Simulation summary

Substitutional lutetium on the strontium site in tetragonal perovskite SrHfO3 (1 out of 6) was studied in DFT-PBEsol (remark: doubtful: the cell's symmetry or starting geometry may have kept it from a lower structure), where its ΔE_sub equals 2.29 eV.
Within PET-OMat-S (machine-learned potential), substitutional chlorine on the sulfur site (site 1 of 4) in TiMo3S4Se4 (P3m1) (1 out of 16) (remark: doubtful: it includes the strain energy of another functional's geometry) is found to have a ΔE_sub of 0.45 eV.
Substitutional sulfur on the oxygen site (site 2 of 3) in AgInSe2O8 (C2/m) (1 out of 32) was studied in DFT (LDA) (remark: doubtful: it includes the strain energy of another functional's geometry), where its ΔE_sub equals 1.80 eV.
Substitutional scandium on the hafnium site in Sr2HfSnO6 (P2_1/c) (1 out of 4) was studied in hybrid DFT (HSE06) (remark: doubtful: it includes the strain energy of another functional's geometry), where its ΔE_sub equals 3.93 eV.
Within MACE-MPA-0 (machine-learned potential), substitutional arsenic on the nitrogen site (next to 1 Ge and 3 Si) in SnGe2Si3N8 (R-3m) (1 out of 16) is found to have a ΔE_sub of 4.18 eV.
Substitutional magnesium on the silver site (next to 12 Ag) in AuAg7 (Fm-3m) (1 out of 28) was studied in r2SCAN+SOC, where its ΔE_sub equals -0.43 eV.
Within LAK, substitutional scandium on the niobium site in cation-ordered rock-salt Li3NbO4 (1 out of 4) (remark: doubtful: it includes the strain energy of another functional's geometry) is found to have a ΔE_sub of 3.50 eV.
Within HSE06+D3(BJ), substitutional lead on the tin site (site 1 of 2) in Mg3Sn2ZnO6 (Pm) (1 out of 4) is found to have a ΔE_sub of 0.21 eV.